Crystal & Case & Theory & Remark & Result \\
\hline
amorphous InGaO_x (In/Ga = 3/1) & O atom (neighbours Ga at 1.89 Å (which has 4 O), In at 2.29 Å (5 O), In at 2.34 Å (5 O), In at 2.36 Å (6 O)), sample 2, generated by quenching, no defect introduced, smeared by 1 eV, energy axis anchored to the peak position measured for ZnO & r2SCAN with a full core hole & not checked against measurements; a learned potential made the glass & peak cross-section of the O K-edge absorption (1st of 2 peaks) 1.16 Mb; peak cross-section of the O K-edge absorption (2nd of 2 peaks) 0.81 Mb \\
amorphous In$_2$O$_3$ & O atom (of a hydroxyl; neighbours In at 2.16 Å (which has 5 O), In at 2.33 Å (5 O), In at 2.34 Å (6 O); H at 0.967 Å; 0.97 Å from the defect) at interstitial H (charge +1; as a hydroxyl; nearest metals In at 2.7 Å, In at 2.7 Å, In at 2.7 Å, In at 2.8 Å and In at 2.9 Å), 1 eV broadening, energies calibrated against the measured ZnO peak & r2SCAN with half a core hole & not checked against measurements; a learned potential made the glass & peak cross-section of the O K-edge absorption (the only peak) 1.30 Mb \\